DFT results

[r2SCAN meta-GGA] InGaZnO₄ (amorphous, quench rate = 270 K/ps), O atom (neighbours Ga at 1.91 Å (which has 4 O), Zn at 1.97 Å (4 O), Zn at 2.05 Å (5 O), In at 2.63 Å (6 O); 1.75 Å from the defect) at an O vacancy (charge +2; the missing O was bonded to 1 In, 1 Ga and 1 Zn; nearest metals Ga at 1.7 Å, Zn at 2.4 Å, In at 2.9 Å, Zn at 3.1 Å and In at 3.6 Å) (remark: not checked against measurements; a learned potential made the glass; the structure isn't a minimum in HSE06; without the cell's charged background, about 0.2 eV higher per unit of positive charge; with the core hole its sign may differ): initial-state chemical shift of the O 1s binding energy from its mean in the defect-free film = 0.64 eV, change in the atom's initial-state O 1s binding energy on introducing the defect = 0.71 eV